DFT results

We ran scalar-relativistic MP2 on a two-atom system of uncharged Si and Kr in free space (lowest state found, E(AB) − E(A) − E(B)) (remark: not checked against measurements) and found that its interaction energy (1.1 Å apart) is 74.39 eV, its interaction energy (1.2 Å apart) is 51.15 eV, its interaction energy (1.3 Å apart) is 34.86 eV, its interaction energy (1.4 Å apart) is 23.66 eV, its interaction energy (1.5 Å apart) is 16.05 eV and its interaction energy (1.6 Å apart) is 10.90 eV. When wurtzite Al0.67Sc0.33N doped with 16.7% B on the cation sites ((0001) film, -3% biaxial strain, one Al24Sc16B8N48 SQS) is calculated with LDA (remark: the same calculation in r2SCAN+rVV10 missed its lab check), the optical permittivity perpendicular to c is 5.81 and the optical permittivity along c is 5.88. When a C atom (bonded to 3 H and C; one of 3 alike) of intact adsorbed GaEt3 on clean (0001) surface of ruthenium (surface coverage 0.99 nm⁻²) is calculated with r2SCAN ΔSCF on r2SCAN+rVV10 geometries (remark: its lab check passed, but had no case like this; at best metastable, as a reacted form is lower), the core-level C 1s binding energy (from the Fermi level, calibrated to one measured line) is 284.43 eV. We ran r2SCAN+rVV10 on one Au atom on suspended single-layer h-BN with a 21.8° tilt GB made of 5-7 rings, N-N bonded (as-landed position, atom supplied from below) and found that its Bader charge of Au is -0.18 e, its Hirshfeld moment of Au is 0.72 μB, its net spin moment is 1 μB, its shortest Au-N distance is 2.39 Å and its shortest Au-B distance is 2.45 Å. When rutile TiO2 ((100) film strained 50% of the way to the lattice of WO2, space group C2, the ideal rutile cell's axes) is calculated with GGA-PBEsol (remark: not checked against measurements), the lattice constant a is 4.567 Å, the lattice constant b is 4.742 Å, the lattice constant c is 2.854 Å and the volume per formula unit is 30.90 Å³. When the gas-phase reaction PtBr3 → PtBr2 + Br is calculated with ωB97M(2)//PBE0-D3(BJ) (remark: not checked against measurements; spin-orbit coupling is treated only roughly), the bond dissociation enthalpy at 298 K is 154.8 kJ/mol. When the elementary step Al(CH3CH(CH2)CH3)Cl2* → Cl* + Al(CH3CH(CH2)CH3)Cl* on the Al termination of Al3Ta(110) is calculated with optB88-vdW//rev-vdW-DF2 (remark: this method puts whole depositions too far uphill), the reaction energy (each species adsorbed separately) is 0.49 eV. When an ordered monolayer of the amine C8H19N (R-NH2 → RNH2*, R = octyl) on (110) face of bare molybdenum (packing density 4.77 molecules/nm², 1 per supercell) is calculated with BEEF-vdW on rev-vdW-DF2 geometries (remark: not checked against measurements), the reaction energy per molecule (from the uncoated surface and the gas, negative if favourable) is -1.22 eV and the work function of the uncoated surface is 4.79 eV.